According to optPBE-vdW, MnPd2 (C2/m) has a density of states within about 0.2 eV of the Fermi level of 0.469 states/eV per atom and a largest spin moment on one atom of 3.870 μB. In the lab, MnPd2 (orthorhombic, Pnma) shows an ordered moment of 4 μB (powder, for Mn, sample with 32 at% Mn, neutron diffraction). According to PBEsol, CsNaMgPb (Ama2) has a density of states within about 0.2 eV of the Fermi level of 0.382 states/eV per atom. At the PBEsol level, GeSi8C (R3m) (uniaxial [11-20] strain of -3%) shows a density of states within about 0.2 eV of the Fermi level of 0.104 states/eV per atom, an energy relative to the unstrained cell of 7.022 meV/atom and a uniaxial stress, positive in tension of -4.256 GPa. According to LDA (VWN), TaNiGe (P-62m) has a density of states within about 0.2 eV of the Fermi level of 0.769 states/eV per atom. According to HSE06, EuZnIn (Imm2) (biaxially strained by +0.8% in the (001) plane) has a density of states within about 0.2 eV of the Fermi level of 0.303 states/eV per atom, a spin polarisation near the Fermi level of 31.00 %, a largest spin moment on one atom of 7.042 μB, an energy relative to the unstrained cell of 0.913 meV/atom and a mean in-plane stress, positive in tension of 0.651 GPa. At the HSE06 level, Sc2Ti2PSb (I4mm) shows a density of states within about 0.2 eV of the Fermi level of 0.636 states/eV per atom. According to HSE06, Hf3B2N (P-3m1) (uniaxial [0001] strain of +2.4%) has a density of states within about 0.2 eV of the Fermi level of 0.270 states/eV per atom, an energy relative to the unstrained cell of 6.882 meV/atom and a uniaxial stress, positive in tension of 6.833 GPa. At the PBEsol level, In3GaTe3Se (Cm) (uniaxial [010] strain of -0.75%) shows a density of states within about 0.2 eV of the Fermi level of 0.422 states/eV per atom, an energy relative to the unstrained cell of 0.214 meV/atom and a uniaxial stress, positive in tension of -0.318 GPa. At the PBEsol level, In5N2Sb3 (Imm2) (uniaxial [010] strain of +0.8%) shows a density of states within about 0.2 eV of the Fermi level of 0.261 states/eV per atom, an energy relative to the unstrained cell of 0.442 meV/atom and a uniaxial stress, positive in tension of 0.836 GPa. At the r2SCAN level, Hf2ZrN2 (R3m) (under an applied pressure of 5 GPa) shows a density of states within about 0.2 eV of the Fermi level of 0.300 states/eV per atom. According to LDA, Cr4AuGeC2 (P-6m2) has a density of states within about 0.2 eV of the Fermi level of 0.934 states/eV per atom. According to HSEsol, Ti2NbGa2 (P4/mbm) has a density of states within about 0.2 eV of the Fermi level of 0.692 states/eV per atom. According to PBEsol, CuInSn (P4mm) (under an applied pressure of 1 GPa) has a density of states within about 0.2 eV of the Fermi level of 0.407 states/eV per atom. According to PBEsol, Ta6PdPt (Pm-3) (+0.8% uniaxial strain along [111]) has a density of states within about 0.2 eV of the Fermi level of 1.047 states/eV per atom, an energy relative to the unstrained cell of 0.662 meV/atom and a uniaxial stress, positive in tension of 1.601 GPa. According to HSE06, BaSrCd2 (R3m) has a density of states within about 0.2 eV of the Fermi level of 0.721 states/eV per atom and a mean Fermi velocity of 4.126 10⁵ m/s. According to rev-vdW-DF2, SnBiS (C2/m) (under an applied pressure of 1.5 GPa) has a density of states within about 0.2 eV of the Fermi level of 0.240 states/eV per atom.